DFT results

Compound; Symmetry; Method; Remark; Energy per atom referenced to the Pmmm structure [meV/atom]
TlPbI2Br; P4/mmm; LDA; doubtful: it includes the strain energy of another functional's geometry; 54.56
CsPbI2Br; P4/mmm; r2SCAN; doubtful: it includes the strain energy of another functional's geometry; -20.05
beta1-Cu3Al; Fm-3m; LDA; doubtful: it includes the strain energy of another functional's geometry; -34.37
ordered PbS0.5Se0.5; P4/mmm; RPBE; doubtful: it includes the strain energy of another functional's geometry; 2.31
Mn-Co compound MnCo3; Pm-3m; MEAM (force field); not the ground state; -13.19